First-principles data

With DFT-r2SCAN, we obtain for La3Y2Mg [P4/mmm] a mean net atomic charge of La from Bader analysis of 0.25 e, a mean net atomic charge of Y from Bader analysis of -0.08 e and a mean net atomic charge of Mg from Bader analysis of -0.59 e.
Calculations on Na3LiCe2S6 [C2/m] with DFT-r2SCAN yield a mean net atomic charge of Na from Bader analysis of 0.86 e, a mean net atomic charge of Li from Bader analysis of 0.92 e, a mean net atomic charge of Ce from Bader analysis of 1.97 e and a mean net atomic charge of S from Bader analysis of -1.24 e.
Calculations on SrAg2GaAl [Imm2] with DFT-r2SCAN yield a mean net atomic charge of Sr from Bader analysis of 1.41 e, a mean net atomic charge of Ag from Bader analysis of -0.69 e, a mean net atomic charge of Ga from Bader analysis of -0.81 e and a mean net atomic charge of Al from Bader analysis of 0.78 e.
With r2SCAN+rVV10, we obtain for K2Pd2UTe4 (potassium palladium uranium telluride) [C2/m] a mean net atomic charge of K from Bader analysis of 0.79 e, a mean net atomic charge of Pd from Bader analysis of -0.23 e, a mean net atomic charge of U from Bader analysis of 1.71 e and a mean net atomic charge of Te from Bader analysis of -0.70 e.
Calculations on Ag2ZrP2O8 [P-3] with DFT-r2SCAN yield a mean net atomic charge of Ag from Bader analysis of 0.76 e, a mean net atomic charge of Zr from Bader analysis of 2.80 e, a mean net atomic charge of P from Bader analysis of 3.88 e and a mean net atomic charge of O from Bader analysis of -1.51 e.
With DFT-r2SCAN, we obtain for the Ni-Rh-Zn compound Ni5RhZn6 [Cmmm] a mean net atomic charge of Ni from Bader analysis of -0.21 e, a mean net atomic charge of Rh from Bader analysis of -0.63 e and a mean net atomic charge of Zn from Bader analysis of 0.28 e.
Calculations on V2Li4OF7 [Cm] with r2SCAN+U yield a mean net atomic charge of Li from Bader analysis of 0.92 e, a mean net atomic charge of V from Bader analysis of 1.78 e, a mean net atomic charge of O from Bader analysis of -1.30 e and a mean net atomic charge of F from Bader analysis of -0.85 e.
With DFT-r2SCAN, we obtain for the Ta-Mo compound TaMo2 [I4/mmm] a mean net atomic charge of Ta from Bader analysis of 0.58 e and a mean net atomic charge of Mo from Bader analysis of -0.29 e.
With r2SCAN+rVV10, we obtain for C32H32N2O4Zn [C2] a mean net atomic charge of N from Bader analysis of -1.28 e, a mean net atomic charge of H from Bader analysis of 0.04 e, a mean net atomic charge of Zn from Bader analysis of 1.30 e, a mean net atomic charge of C from Bader analysis of 0.15 e and a mean net atomic charge of O from Bader analysis of -1.21 e.
Calculations on Cd4MnS5 [R3m] with r2SCAN+rVV10 yield a mean net atomic charge of Cd from Bader analysis of 0.93 e, a mean net atomic charge of Mn from Bader analysis of 1.23 e and a mean net atomic charge of S from Bader analysis of -0.99 e.
Calculations on Cs6ZnS4 (cesium zinc sulfide) [P6_3mc] with r2SCAN+rVV10 yield a mean net atomic charge of Cs from Bader analysis of 0.75 e, a mean net atomic charge of Zn from Bader analysis of 0.88 e and a mean net atomic charge of S from Bader analysis of -1.35 e.
With DFT-r2SCAN, we obtain for Nb2Ni2Au [P4/mbm] a mean net atomic charge of Nb from Bader analysis of 1.32 e, a mean net atomic charge of Ni from Bader analysis of -0.81 e and a mean net atomic charge of Au from Bader analysis of -1.02 e.
Calculations on ScZn2Ga3 [Cmmm] with DFT-r2SCAN yield a mean net atomic charge of Sc from Bader analysis of 1.41 e, a mean net atomic charge of Zn from Bader analysis of -0.11 e and a mean net atomic charge of Ga from Bader analysis of -0.40 e.
With DFT-r2SCAN, we obtain for the Y-Sc-In compound YSc5In6 [Immm] a mean net atomic charge of Y from Bader analysis of 1.31 e, a mean net atomic charge of Sc from Bader analysis of 1.25 e and a mean net atomic charge of In from Bader analysis of -1.26 e.
Calculations on the Y-Sc-Cu compound Y3Sc2Cu3 [Immm] with DFT-r2SCAN yield a mean net atomic charge of Y from Bader analysis of 1.42 e and a mean net atomic charge of Cu from Bader analysis of -1.77 e.
Calculations on RbLaHgSe3 (rubidium lanthanum mercury selenide) [Cmcm] with r2SCAN+rVV10 yield a mean net atomic charge of Rb from Bader analysis of 0.82 e, a mean net atomic charge of La from Bader analysis of 1.85 e, a mean net atomic charge of Hg from Bader analysis of 0.22 e and a mean net atomic charge of Se from Bader analysis of -0.96 e.
Calculations on BaSrCu2Ge2 (barium strontium copper germanide) [P-3m1] with DFT-r2SCAN yield a mean net atomic charge of Ba from Bader analysis of 1.24 e, a mean net atomic charge of Sr from Bader analysis of 1.40 e, a mean net atomic charge of Cu from Bader analysis of -0.39 e and a mean net atomic charge of Ge from Bader analysis of -0.93 e.
With DFT-r2SCAN, we obtain for Ni3Pt [Pnma] a mean net atomic charge of Ni from Bader analysis of 0.20 e and a mean net atomic charge of Pt from Bader analysis of -0.59 e.
With DFT-r2SCAN, we obtain for the Sr-La-Ni-Sn compound SrLaNi2Sn4 [Amm2] a mean net atomic charge of Sr from Bader analysis of 1.37 e, a mean net atomic charge of La from Bader analysis of 1.49 e, a mean net atomic charge of Ni from Bader analysis of -0.63 e and a mean net atomic charge of Sn from Bader analysis of -0.40 e.
With r2SCAN+rVV10, we obtain for AlPSe4 [C2/c] a mean net atomic charge of Al from Bader analysis of 2.24 e, a mean net atomic charge of P from Bader analysis of 0.51 e and a mean net atomic charge of Se from Bader analysis of -0.69 e.
With r2SCAN+rVV10, we obtain for Na2Mg(SO3)2·2H2O [P-1] a mean net atomic charge of Na from Bader analysis of 0.89 e, a mean net atomic charge of Mg from Bader analysis of 1.78 e, a mean net atomic charge of H from Bader analysis of 0.64 e, a mean net atomic charge of S from Bader analysis of 2.60 e and a mean net atomic charge of O from Bader analysis of -1.42 e.
With DFT-r2SCAN, we obtain for the Ag-In compound AgIn5 [P4/mmm] a mean net atomic charge of Ag from Bader analysis of -0.29 e and a mean net atomic charge of In from Bader analysis of 0.06 e.
Calculations on the La-Y-Au compound LaYAu2 [Amm2] with DFT-r2SCAN yield a mean net atomic charge of La from Bader analysis of 1.50 e, a mean net atomic charge of Y from Bader analysis of 1.73 e and a mean net atomic charge of Au from Bader analysis of -1.62 e.
Calculations on YNi2Al [Pmmn] with DFT-r2SCAN yield a mean net atomic charge of Y from Bader analysis of 1.67 e, a mean net atomic charge of Ni from Bader analysis of -1.56 e and a mean net atomic charge of Al from Bader analysis of 1.45 e.